Simulation summary

formula  symmetry  system  functional  remark  result
hydroxylated α-cristobalite SiO2(101) (single silanols, 4.9 OH/nm²)  -  C atom (in a molecule with no bond to the surface; bonded to 3 H and C; one of 2 alike) of intact adsorbed SiHMe(OEt)2, areal coverage of 0.61 per square nanometer  PBEsol ΔSCF on r2SCAN+rVV10 geometries  not checked against measurements  core-level C 1s binding-energy shift (relative to C bonded to 3 H and C in gaseous SiHMe(OEt)2) -0.13 eV
dimerized Si(100) (2×1) fully covered by NH2/H pairs, one per dimer, with the NH2 groups in line along one side of the row  -  surface Si atom (bonded to 3 Si, and to C of the adsorbate; 1.7 Å below the adsorbate-free surface's top heavy atom; one of 2 alike) beside reacted hexafluorobutadiene (turned into C4H4F6N2 (with H4N2 from the slab, on Si)), areal coverage of 0.85 per square nanometer  r2SCAN ΔSCF on r2SCAN+rVV10 geometries  its lab check passed, but had no case like this; other products may be lower  Si 2p3/2 core ionization energy (relative to the vacuum level of the surface with no adsorbate, calibrated using one experimental peak) 103.71 eV; Si 2p3/2 chemical shift referenced to the substrate's own Si 2p3/2 line 0.46 eV; Si 2p3/2 CLS in the initial-state approximation, relative to the substrate peak 0.35 eV; final-state relaxation term in BE(Si 2p3/2) − BE(substrate Si 2p3/2) 0.11 eV
decomposition of surface-bound SiH4 to surface-bound SiH3 and H on Ru(0001) with 6.9 coadsorbed Cl atoms per nm²  -  slab area 1.02 × 10⁻¹⁴ cm² per cell  harmonic transition-state theory on r2SCAN+rVV10//rev-vdW-DF2  the same calculation in rev-vdW-DF2 missed its lab check on clean surfaces' barriers; any barrier to entering the layer is left out  base-10 logarithm of the reaction probability per incident gas molecule at 300 °C, if not blocked by the layer 0.0
bare (110)-oriented Mo  -  loss peak (mostly the rock of CH3 bonded to N) in the infrared difference spectrum (after less before, reacting groups only, field normal to the surface, 20 cm-1 line width) of the step NMe2* → NMe* + CH3* (earlier: NMe2 is adsorbed alone), computational cell 1.1 nm² in area  r2SCAN+rVV10  not checked against measurements; the product may have lower forms  infrared (IR) absorption intensity lost per simulation cell, as for one line of the same height 5.9 km/mol
hydroxylated monoclinic HfO2(001) surface carrying 7.6 bridging OH per nm²  -  ordered monolayer of the silanetriol C18H40O3Si (O-H* + R-Si(OH)3 → O-Si(OH)2R* + H2O, R = octadecyl), Γ = 3.79 molecules nm⁻², 1/cell  rev-vdW-DF2  this kind of calculation missed its lab check; such changes were mostly too negative; the silanes aren't cross-linked  surface-dipole contribution to the work function change on coating (vacuum-level step, no band bending) -0.64 eV
ZnInGaO4  R3m  B_i defect, ordered structure, charge state +3, phonon-carrier scattering neglected, directionally averaged  r2SCAN + T-matrix and Boltzmann transport  this method missed its lab check on dopants that give free carriers; the defect's scattering is probably a little low; rough, as it's largely extrapolated to long waves; the real, disordered material conducts heat much less well  lattice thermal conductivity κ_L (300 K, 1e21 defects/cm³) 6.34 W/(m K)
alpha-quartz GeO2  -  nearest-neighbor Si_Ge–Y_Ge pair, charge 0, spin 1/2, about C1 symmetry, nucleus: Si with 4 O at 1.58 to 1.64 Å, part of the defect, 3.66 Å from the atom with the most spin  r2SCAN on HSE06 geometries  a lower, rearranged state exists; the isotropic part lacks core polarization  ²⁹Si a_iso 0.84 MHz; anisotropic ²⁹Si hyperfine constant b (A∥ = a + 2b) -0.29 MHz
gaseous HiPr-fmd  -  name: N,N'-diisopropylformamidine  CCSD(T)//ωB97X-D3(BJ)  -  vertical ionisation energy (VIE) 8.28 eV; AIE 7.96 eV
gaseous Co(NH2)(iPr-amd)  -  name: amido(N,N'-diisopropylacetamidinato)cobalt  r2SCAN-D4//ωB97X-D3(BJ)  not checked against measurements; a ground state's spin is unsure  AIE 6.74 eV
SiF4(ads) → SiF3(ads) + F(ads) on tetragonal WSi2(112) (Si termination, Si precoverage 14.5 nm⁻²)  -  slab area 1.24 × 10⁻¹⁴ cm² per cell  harmonic transition-state theory on optB88-vdW//rev-vdW-DF2  the same calculation in rev-vdW-DF2 missed its lab check on clean surfaces' barriers; the surface itself rearranges; an adsorbed state may be short-lived; the barrier may be far too high, as the path may not begin at the reactant's lowest pose; the search may have missed a lower arrangement of the layer; DFT didn't follow the whole path  log₁₀(k_−1/s⁻¹), reverse step, per site with θ = 1 for each reacting adsorbate, T = 300 °C -4.0
amorphous multicomponent oxide with In, Ga and Zn cations in a mole ratio of 1:3:6  -  O atom (of a hydroxyl; neighbours Ga at 1.93 Å (which has 4 O), Ga at 1.98 Å (4 O); H at 0.975 Å; 0.98 Å from the defect) at interstitial H (charge +1; as a hydroxyl; nearest metals Ga at 2.4 Å, Ga at 2.5 Å, Zn at 2.8 Å, In at 3.4 Å and Zn at 3.5 Å)  r2SCAN with half a core hole  such values missed their lab check; a learned potential made the glass  O K-edge XAS onset shift vs. the same atom in the defect-free structure 2.52 eV; O K-edge NEXAFS centroid shift referenced to the same atom without the defect 1.59 eV
Cu(hfac)(vtms) adsorbed on Al/Cu-terminated θ-CuAl2(101)  -  hfac: hexafluoroacetylacetonate, vtms: vinyltrimethylsilane, SiC5H12  r2SCAN+rVV10//rev-vdW-DF2  the same calculation in rev-vdW-DF2 missed its lab check; some starts fell apart, so it may be short-lived  binding energy to the surface (negative if bound) -2.47 eV; formation energy w.r.t. solid Cu and CH4, SiH4, H2O, HF and H2 gases 11.56 eV